DFT results

crystal  system  method  remark  result
α-cristobalite SiO2(101) surface with a single-silanol density of 4.9 nm⁻²  reaction O-GeCl3* + Sb(SiMe3)3 → O-GeCl2(Sb(SiMe3)2)* + SiMe3Cl (ligand swap with a co-reactant; following O-H* + GeCl4 → O-GeCl3* + HCl; the grafted Ge is bonded to one O of the surface), 1.63 nm² supercell  rev-vdW-DF2//r2SCAN+rVV10  not checked against measurements; that state lies past the path's highest saddle  adsorption energy before reaction, E(adsorbed) − E(separated) -0.93 eV
a-HfO2 with OH coverage of 6.7 nm⁻²  surface Hf atom (bonded to 6 O, and to F of the adsorbate; 3.3 Å below the adsorbate-free surface's top heavy atom) beside intact adsorbed SiMe3F, surface coverage 0.84 nm⁻²  HSE06 ΔSCF on r2SCAN+rVV10 geometries  its lab check passed, but had no case like this; one small patch, and a learned potential made the glass; its calibration, in a metal, may not carry over; less sure for a transition metal in a compound  Hf 4f7/2 BE (vs. E_vac of the adsorbate-free surface, one-point calibration to experiment) 20.84 eV
fully OH-covered Si-face 4H-SiC(0001) surface (one OH on each surface Si)  band of the O-H stretch of hydrogen-bonded OH bonded to Hf and Si (the lower in wavenumber of 2 such; one mode per cell) at the reacting site after the step O-H* + Hf(NMe2)4 → O-Hf(NMe2)3* + HNMe2, 1.0 nm² surface cell  rev-vdW-DF2  not checked against measurements; an idealized termination; the product may have lower forms  per-cell infrared absorption intensity for light polarized normal to the surface 0.2 km/mol
amorphous multicomponent oxide with In, Ga and Zn cations in a mole ratio of 1:2:1  In atom (with a share of the trapped electrons; neighbours O at 2.19 and 2.26 Å; nearest metal Zn at 2.93 Å; 2.32 Å from the defect) at an O vacancy holding one H (charge -1; as H on metal; the missing O was bonded to 1 In and 2 Zn; nearest metals Zn at 1.7 Å, Zn at 1.9 Å, In at 2.3 Å, Ga at 3.3 Å and Ga at 3.7 Å)  LAK on r2SCAN geometries  such values missed their lab check, which had only other elements; a learned potential made the glass; metals trap two of the electrons, and in HSE06 such forms are almost never as stable as charge +1  ¹¹⁵In NMR quadrupolar coupling parameter C_Q 339 MHz; asymmetry parameter η of the electric field gradient tensor 0.56
Sb_Si at a Si dangling-bond site backed by three Si atoms near the Si(001)/Al2O3 interface  d = 0.9 Å into Si, interface 1: upper Si(001)/Al2O3  HISS  one site in one model; shallow levels aren't counted  defect charge stable across the Si bandgap 0.00 e
the reaction N2H4* → 2 NH2* on Mo(110) precovered with 2.7 N(CH3)2 per nm²  1.12 nm² cell  harmonic transition-state theory on r2SCAN+rVV10//rev-vdW-DF2  the same calculation in rev-vdW-DF2 missed its lab check on clean surfaces' barriers; any barrier to entering the layer is left out  log10 of the reactive sticking probability at 300 °C, assuming no blocking by the layer 0.0
the aqueous cleavage of the Si-O bond of Si-OH at a corner of the cage Si4O6, whose other corners bear H (a cluster model of SiO2) by OH⁻  3 further explicit waters, etchant at 1 mol/L, associative path  ωB97M-V/SMD//B3LYP-D4  this method missed its lab check  ΔE‡_elec(gas) contribution to ΔG‡ (25 °C) 54.3 kJ/mol; continuum solvation contribution to ΔG‡ at 25 °C 12.3 kJ/mol; zero-point energy contribution to the Gibbs free energy of activation at 25 °C -6.4 kJ/mol; thermal enthalpy contribution to ΔG‡ at 25 °C -3.8 kJ/mol; −TΔS‡ at 25 °C 7.7 kJ/mol
interfacial diffusion of S at the Ir(111)/TaN(0001) coincidence interface with N-terminated WC-type TaN  16:13 surface unit cells, twist angle 13.9°, in-plane strain in TaN of 2.7% and 2.7%  DFT-PBEsol  the same calculation in r2SCAN missed its lab check; an idealized interface  substitutional S energy relative to the most stable S site there 0.01 eV; energy of the S_Ir–v_Ir pair above the most favourable S configuration there 0.95 eV; excess energy of interstitial or interstitialcy S over the most favorable S state there 0.00 eV
InN:Te (P63mc, [Te] = 2.0×10²¹ cm⁻³, 6.25% of N sites)  periodic neutral impurities, r2SCAN lattice of the undoped host, spin-orbit coupling neglected  HSE06 on r2SCAN geometries  not checked against measurements  energy shift upon doping of the lowest component of the split valence band maximum -0.287 eV; spectral weight of the lowest sublevel of the split valence band edge 29 %; energy shift upon doping of the second-lowest component of the split valence band maximum 0.210 eV; spectral weight of the second-lowest VBM-derived level 56 %
the aqueous oxidation of the Si-Si bond of SiH(OSiH3)(SiH3)-SiH3 (a cluster model of silicon's native oxide) by H2O2 with HCl  3 further explicit waters, etchant at 1 mol/L, its parts already together, one-step oxidation  B3LYP-D4/C-PCM  this method missed its lab check  ΔG at 25 °C from the lower to the upper of the two points defining the ωB97M-V barrier 110.9 kJ/mol
amorphous multicomponent oxide with In, Ga and Zn cations in a mole ratio of 3:1:1  13 O atoms (those within 4 Å of the defect) at interstitial H (charge -1; as H on metal; nearest metals Zn at 1.6 Å, In at 2.0 Å, In at 2.7 Å, Ga at 3.1 Å and In at 3.4 Å)  DFT-r2SCAN  not checked against measurements; a learned potential made the glass; usually not the lowest form at this charge; without the cell's charged background, about 0.2 eV higher per unit of positive charge  average defect-induced change in the initial-state O 1s binding energy of the same atoms -0.17 eV
the aqueous cleavage of the Sn-O bond of Sn(OH)-OSnOH (a cluster model of SnO) by HF with H3O⁺  3 further explicit waters, etchant at 1 mol/L, its parts already together, a path on which the metal first binds the new group  LC-ωPBE-D3(BJ)/SMD//B3LYP-D4  this method missed its lab check; rough, as its top isn't a saddle; the metal has fewer neighbors than in many solids, so may react far more easily than its film; the metal may hold too few waters; ωB97M-V's barriers on metals are below measured ones; forms with a further bridge, which can be much lower, were left out  ΔG‡ at 25 °C (maximum rise in G from the reactants or any prior minimum) 38.9 kJ/mol; log10 of the Eyring rate constant per bond (s⁻¹) at 25 °C and 1 M preassociated etchant 6.0
gallium nitride  vacancy–Sc complex (v_Ga–Sc_Ga), charge 0, spin 3/2, about Cs symmetry, nucleus: Ga with 4 N at 1.93 to 1.94 Å, 1.94 Å from the atom with the most spin, mean of 2 alike  DD-PBE0 on HSE06 geometries  -  CQ(⁶⁹Ga) 7.91 MHz; spin density integrated over the atom's Voronoi cell -0.001 electrons
amorphous In-Ga oxide (In:Ga = 1:5)  Ga atom (bonded to 5 O at 1.83 to 2.05 Å), defect-free, quenched sample 7  DFT-r2SCAN  such values missed their lab check; a learned potential made the glass  ⁷¹Ga NMR quadrupolar coupling parameter C_Q 20.5 MHz; asymmetry parameter η of the electric field gradient tensor 0.59
tetragonal (P42/nmc) Hf0.25Zr0.75O2 with Mg on 6.25% of the cation sites and compensating vacancies on 3.12% of the O sites  stress-free, one quasi-random Zr23Hf7Mg2O62 cell  DFT-HSE06  not checked against measurements; the tetragonal cell is distorted, and is tetragonal only on average  pseudocubic short-axis length 5.083 angstrom; intermediate axis length of the pseudocubic unit cell 5.085 angstrom; long-axis lattice parameter of the pseudocubic cell 5.163 angstrom
the reaction SiH3OC(CH3)(CHC(CH3)(O))* → SiH2OC(CH3)(CHC(CH3)(O))* + H* on Ni/Si-terminated NiSi(010) (axes b < a < c)  -  r2SCAN+rVV10//rev-vdW-DF2  the same calculation in rev-vdW-DF2 missed its lab check; the barrier may be too low, as DFT didn't follow the whole path  transition-state energy referenced to the vapour-phase reactant -3.53 eV